According to HSEsol, In3GaN3Sb (space group P3m1) (on the lattice of In3AlN3Sb) has a mean density of states in a window of roughly ±0.2 eV centred on E_F of 0.136 states/eV per atom.